DFT results

With r2SCAN+rVV10, we obtain for the reaction 2 Sb (top layer) → Sb2(g) + a dimer vacancy (desorption of a group V dimer) at the two atoms of one dimer (bare Sb and bare Sb) on clean Si(001)-(2×1) (2.36 nm² cell) (remark: not checked against measurements; its electronic state is in doubt) a ΔE_rxn (separated products) of 5.68 eV.

With ωB97M-V/SMD//B3LYP-D4 with 12 explicit outer waters and a learned potential's vibrations, we obtain for the aqueous conversion of [WO(OH)3(H2O)2] (octahedral, doublet) to [WO(OH)3(H2O)] (trigonal bipyramidal, doublet) (balanced by liquid water) (remark: not checked against measurements; unsure by about 10 kJ/mol) a standard-state Gibbs free energy change (25 °C) of 18.0 kJ/mol.

Calculations on the reaction [C5H7O2]* + Ru(tmm)(CO)3 → [C5H7O2]Ru(tmm)(CO)2* + CO (Ru(tmm)(CO)3 = tricarbonyl(trimethylenemethane)ruthenium) at a full inhibitor layer of acetylacetone (enol) (bound by Hacac + NH2* → C5H7O2* + NH3; 3.4 per nm²), less one molecule per cell, on amorphous Si3N4 with 4.3 NH2 and 4.3 NH per nm² (1.16 nm² cell, gas at 10 Pa) with transition-state theory on ωB97M-V//r2SCAN+rVV10 (remark: not checked against measurements; an unconfirmed saddle; its edge-sharing tetrahedra may be unusually reactive; one patch of a glass that a learned potential made; the slab has a lower form; with estimated vibrations) yield a lg(r_net / s⁻¹) per site, competing pathways excluded, T = 150 °C of -14.1, a lg(r_net / s⁻¹) per site, competing pathways excluded, T = 250 °C of -11.4 and a lg(r_net / s⁻¹) per site, competing pathways excluded, T = 350 °C of -9.6.

With r2SCAN, we obtain for the substitutional In-Rh pair (both on Cu sites) in Cu (No. 225) (108-site supercell) (remark: this method missed its lab check on indium's pairs in Cu and Ag) a binding energy (most stable structure identified, positive for attraction and negative for repulsion) of 0.138 eV.

With rev-vdW-DF2, we obtain for SiH3CH3 adsorbed on Si-terminated C54-TiSi2(111) a ΔZPE of adsorption of 0.02 eV, a net atoms-in-molecules (AIM) charge of the adsorbate of -0.06 e, a Δφ on adsorption at 1.36 nm² per adsorbate of -0.37 eV and a highest harmonic wavenumber of the adsorbate of 3024 1/cm.

With r2SCAN, we obtain for a Zn atom (bonded to 4 O; 2.41 Å from the defect) at interstitial H (charge -1; as H on metal; nearest metals Ga at 1.6 Å, Zn at 2.4 Å, Ga at 3.0 Å, Ga at 3.2 Å and Zn at 3.3 Å) in amorphous Ga-Zn oxide (Ga:Zn = 1:1) (remark: such values missed their lab check; a learned potential made the glass; usually not the lowest form at this charge) a nuclear quadrupole coupling constant C_Q of ⁶⁷Zn of 22.7 MHz and an asymmetry parameter η of the electric field gradient tensor of 0.64.

With harmonic transition-state theory on rev-vdW-DF2, we obtain for the reaction RhCl(PF3)2* + Si* → Rh(PF3)2* + SiCl* on Si-terminated MnP-type RhSi(011) (axes b < a < c) (remark: this method missed its lab check on barriers) a log10(k_rev/s⁻¹) at 300 °C, per site at unit coverages of 7.5.

With r2SCAN+rVV10, we obtain for the ligand transfer F* + Si(CH3)4 → CH3* + SiF(CH3)3, which hands CH3 to a top Al atom (originally bonded to 5 F) on α-AlF3(11-20) (1.39 nm² cell) (remark: this method missed its lab check on barriers) an intrinsic activation energy (relative to the adsorbed reactant) of 1.09 eV, a ΔETS (relative to the separated reactants) of 0.40 eV, a reverse activation barrier relative to the adsorbed products of 1.08 eV and a largest cumulative energy rise from any state to a later one on the reaction and desorption pathway of 1.09 eV.

With HSE06 + transition-state theory with r2SCAN prefactors, we obtain for H_i defect in amorphous Ga-Zn oxide, cation ratio Ga:Zn = 5:1 (174-atom sample no. 5) (remark: a learned potential made the glass; the activation energy is too high, to judge by measurements) a log₁₀(D / cm² s⁻¹) at 100 °C for EF = E_CBM, including trapping at q = -1 of -17.5, a log₁₀(D / cm² s⁻¹) at 200 °C for EF = E_CBM, including trapping at q = -1 of -14.2, a log₁₀(D / cm² s⁻¹) at 300 °C for EF = E_CBM, including trapping at q = -1 of -12.1 and a log₁₀(D / cm² s⁻¹) at 400 °C for EF = E_CBM, including trapping at q = -1 of -10.6.

With r2SCAN ΔSCF on r2SCAN+rVV10 geometries, we obtain for a C atom (bonded to 3 H and C; C-C 1.50 Å) of intact adsorbed acetone on clean Mo(110) (coverage 0.89 per nm²) (remark: not checked against measurements) a core-level C 1s binding-energy shift (relative to C bonded to 3 H and C in gaseous acetone, after adding the adsorbate-free surface's work function) of -1.81 eV, an initial-state part of the C 1s shift (relative to C bonded to 3 H and C in gaseous acetone, after adding the adsorbate-free surface's work function) of 1.03 eV and a final-state (screening) part of the C 1s shift (relative to C bonded to 3 H and C in gaseous acetone, after adding the adsorbate-free surface's work function) of -2.84 eV.

Calculations on the electron-impact fragmentation of Al(SiH3)2 gas into the positive ion Al(SiH3)⁺ and the negative ion SiH3⁻ with CCSD(T)//ωB97X-D3(BJ) (remark: not checked against measurements) yield a 0 K thermochemical threshold energy of 7.71 eV.

With PBEsol on rescaled r2SCAN geometries, we obtain for a free-standing 1.1 nm thick (111) film of Rh (Fm-3m) (5 atomic layers, with 8 F atoms/nm² adsorbed in an ordered layer on the top face, 300 K, current along [1-21]) (remark: not checked against measurements) a ballistic conductance per unit width of 21.1 G₀/nm, an area-specific ballistic conductance G_bal/A of 1.50 ×10¹⁵ S/m², a bulk-normalized ballistic conductance per area of 0.647 and a CRTA conductivity divided by the bulk value at identical τ of 0.490.

With ωB97M-V/C-PCM//B3LYP-D4, we obtain for the aqueous cleavage of the Si-O bond of Si(OH)2-O in the ring Si(OH)2O(Si(OH)2O)3 (a cluster model of SiO2) by acid hydrolysis with H3O⁺ (3 further explicit waters, etchant at 1 mol/L, an alternative to the lowest path found, associative path) (remark: this method missed its lab check; probably too high, as the hydronium must stay beside the bond) a Gibbs free energy barrier at 25 °C (largest rise from the reactants or any preceding minimum) of 86.1 kJ/mol.

With r2SCAN+rVV10, we obtain for a top Hf atom (originally bonded to 6 F) carrying 4 Cl (the surface has 4 F fewer) on amorphous-state HfF4 (1.39 nm² cell) (remark: a state may be metastable; one site of one small amorphous model) an atoms-in-molecules (AIM) Bader charge of Hf of 2.57 e, a sum of the Bader charges of the ligands of -2.43 e, an outward shift of the Hf atom of 0.35 Å, a d_min(Hf–surface) of 2.12 Å and a number of bonds anchoring the hafnium atom to the surface that remain of 2.

With HSE06 on r2SCAN geometries, we obtain for an In atom (bonded to 6 O; 3.74 Å from the defect) at an O vacancy holding two H (charge 0; as two H on metals; the missing O was bonded to 1 In and 2 Ga; nearest metals Ga at 1.9 Å, Ga at 2.0 Å, In at 2.2 Å, In at 3.2 Å and Ga at 3.2 Å) in amorphous In-Ga oxide (In:Ga = 1:1) (remark: such values missed their lab check, which had only other elements; a learned potential made the glass) a ¹¹⁵In C_Q of -175 MHz.

With LDA on r2SCAN geometries, we obtain for glide by [010] on the (001) slip plane of CoSi (No. 198) (between atomic planes 1.28 Å apart) (remark: not checked against measurements) an unstable stacking energy, atoms relaxed only perpendicular to the fault plane of 1871 mJ/m².

Calculations on wurtzite GaN alloyed with Mg and Nb at 4.17% and 2.08% of the cation sites, respectively (stress-free, one quasi-random Ga45Mg2NbN48 cell, single domain) with PBEsol (remark: not checked against measurements) yield an elastic constant C11 of 328 GPa, an elastic constant C12 of 126 GPa, an elastic constant C13 of 95 GPa, an elastic constant C33 of 355 GPa and an elastic constant C44 of 87 GPa.

Calculations on an O atom (bonded to 3 In; 3.62 Å from the defect) at an O vacancy (charge +2; the missing O was bonded to 1 In and 2 Ga; nearest metals In at 2.1 Å, Ga at 2.3 Å, Ga at 2.5 Å, Ga at 2.6 Å and Ga at 3.5 Å) in amorphous InGaZnO_x (In/Ga/Zn molar ratio 2/3/1) with HSE06 on r2SCAN geometries (remark: such values missed their lab check; a learned potential made the glass) yield a ¹⁷O quadrupole coupling C_Q (eQV_zz/h) of 3.86 MHz.

Calculations on the coincidence interface of Si-terminated CoSi2(111) with Ru(0001) (matched at 7:13 surface cells, rotated by 5.2°, Ru strained by 2% and 2%) with r2SCAN (remark: this method missed its lab check; an idealized interface) yield a work of adhesion, Wad of 3.85 J/m2.

Calculations on the Si_i defect in zinc-blende ZnSe with DD-RSH-CAM (remark: a lower state may be missing; a charge may not be stable; this method missed its lab check on levels) yield a full width at half maximum of the emission band at 300 K for hole capture at charge +1 of 0.52 eV.

Calculations on H at the (21-31) twin boundary in hcp Ru (interstitial, 3.21 solute atoms per nm²) with PBEsol + Landauer transport (remark: the same calculation in r2SCAN missed its lab check on pure metals' clean boundaries; may not be converged) yield a solute-induced increase in specific grain boundary resistance of 0.006 fΩ m², a RA of 0.773 fΩ m², a mean probability of electron backscattering at the interface of 53.8 % and an area-normalized Landauer conductance of 0.6962 ×10¹⁵ S/m².

Calculations on the gas-phase reaction InCl2(NH2) → InCl2 + NH2 with a collision-limit estimate on ωB97M(2)//PBE0-D3(BJ) (remark: not checked against measurements) yield an upper bound on log10(k∞/s⁻¹) at 200 °C of -14.6, an upper bound on log10(k∞/s⁻¹) at 300 °C of -9.0 and an upper bound on log10(k∞/s⁻¹) at 400 °C of -5.0.

Calculations on NH2⁻ formation from MgCl(NH2) by gas-phase DEA with loss of neutral MgCl with r2SCAN-D4//ωB97X-D3(BJ) (remark: not checked against measurements) yield a 0 K thermochemical threshold energy of 2.77 eV.

With PBEsol ΔSCF on r2SCAN+rVV10 geometries, we obtain for an O atom (bonded to 3 Co of the surface; one of 3 alike) of reacted O3 (split into 3 × O (on Co)) on clean Co(0001) (coverage 1.19 per nm²) (remark: not checked against measurements; other products may be lower) an O 1s binding energy plus the adsorbate-free surface's work function, minus the same level's binding energy for O bonded to O in gas-phase O3 of -6.94 eV.